DFT results

| Formula | Symmetry | Functional | Result |
|---|---|---|---|
| Re2WI9 | P21/m, No. 11 | r²SCAN+rVV10 | magnetic moment 0.00 μB/atom |
| ordered In7Hf3.5Zr6.5N15 (001) surface | Pm, No. 6 | DFT (r2SCAN) | adsorption energy of whole H2O in r2SCAN -0.09 eV |